Simulation summary

| formula | system | theory | remark | (+1/0) charge transition level above the VBM of amorphous InGaZn₄O₇ [eV] |
|---|---|---|---|---|
| an O vacancy near the interface of amorphous Al2O3 on amorphous InGaZn4O7 | 0.4 Å into the amorphous Al2O3 from interface 2, at a site bonded to 2 Al + 1 In | HISS | one site in one model; a metastable level in HSE06; the same calculation in HSE06 missed its lab check | 2.75 |
| O vacancy in the vicinity of the a-InGaZn₄O₇/a-HfO₂ interface | 4.0 Å deep in the a-InGaZn₄O₇ layer measured from interface 1, bonded to 1 In and 3 Zn | HISS | one site in one model; a metastable level in HSE06; the glass itself may hold the carrier; not converged with the cell's size; the same calculation in HSE06 missed its lab check | 2.70 |